First-principles data

Q: What does r2SCAN+rVV10 give for initially bare α-quartz SiO2(0001), closed by siloxane bridges, after replacing 4.9 O per nm² by S (1.44 nm² cell)?
A: The energy of the highest occupied electronic state in the slab's upper half, with the vacuum level at zero is -6.77 eV and the local LUMO energy in the slab's upper half (vacuum level as zero) is -2.46 eV.

Q: What does PBEsol on HSE06 geometries give for substitutional F on the O site neighboring substitutional Y on the Zr site in ordered Hf0.5Zr0.5O2 (space group Pc, no. 7) (polar orthorhombic phase, Hf and Zr in alternate (001) planes, charge -1, spin 1/2, on the O site with 1 Hf and 2 Zr at a mean 2.11 Å, about C1 symmetry, nucleus: Hf with 7 O at 2.05 to 2.25 Å, 3.24 Å from the atom with the most spin) (remark: this charge is never the stable one)?
A: The Voronoi spin population of the atom is 0.076 electrons.